{"formula": "SrPdP", "sg": "P6̄m2, no. 187", "xc": "DFT-PBEsol", "electrical resistivity of a square nanowire 8 nm wide at 300 K [uOhm cm]": 23.7}
{"formula": "RbCu₂S₂", "sg": "I4/mmm, no. 139", "xc": "DFT-PBEsol", "electrical resistivity of a square nanowire 8 nm wide at 300 K [uOhm cm]": 48.9}
{"formula": "ordered Ti₂In₀.₅Al₀.₅C", "sg": "P6̄m2, no. 187", "xc": "DFT-PBEsol", "electrical resistivity of a square nanowire 8 nm wide at 300 K [uOhm cm]": 16.1}
{"formula": "Pd₅InAs", "sg": "P4/mmm, no. 123", "xc": "DFT-PBEsol", "electrical resistivity of a square nanowire 8 nm wide at 300 K [uOhm cm]": 37.3}
{"formula": "SrNiP", "sg": "P6̄m2, no. 187", "xc": "DFT-PBEsol", "electrical resistivity of a square nanowire 8 nm wide at 300 K [uOhm cm]": 20.4}
{"formula": "Mo₅Re₃", "sg": "P4̄m2, no. 115", "xc": "DFT-PBEsol", "electrical resistivity of a square nanowire 8 nm wide at 300 K [uOhm cm]": 60.3}
{"formula": "LaCuAl₄Ge₂", "sg": "R3̄m, no. 166", "xc": "DFT-PBEsol", "electrical resistivity of a square nanowire 8 nm wide at 300 K [uOhm cm]": 35.3}
{"formula": "PtCuZn", "sg": "Cmmm, no. 65", "xc": "DFT-PBEsol", "electrical resistivity of a square nanowire 8 nm wide at 300 K [uOhm cm]": 11.9}